First-principles data

Crystal & Symmetry & Case & Method & Remark & Result \\
\hline
Al–Cl bond cleavage in Al(acac)Cl* giving Al(acac)* + Cl* on Al3Sc(111) with Al/Sc termination & - & acac: acetylacetonate & harmonic transition-state theory on optB88-vdW//rev-vdW-DF2 & the same calculation in rev-vdW-DF2 missed its lab check on barriers; an earlier saddle may be higher & decadic logarithm of the forward rate coefficient in s⁻¹ at 200 °C 9.5; decadic logarithm of the forward rate coefficient in s⁻¹ at 300 °C 10.1; decadic logarithm of the forward rate coefficient in s⁻¹ at 400 °C 10.6; log10 of the reverse rate constant in s⁻¹ at 300 °C, per site at unit coverages 11.0 \\
cubic Si & No. 227 & substitutional As on the Si site at the (111) intrinsic stacking fault, charge state +1 & r2SCAN (VASP) & - & Bader charge of As at the site nearest the fault plane -1.1 e; minimum As–Si separation for the site nearest the fault plane 2.423 Å; As off-site displacement (site nearest the fault plane) 0.00 Å; Bader charge on As in the bulk-like region far from the fault -1.1 e; distance from As to its nearest Si neighbor in the bulk-like region far from the fault 2.422 Å; off-site shift Δr(As) at a site remote from the fault 0.00 Å \\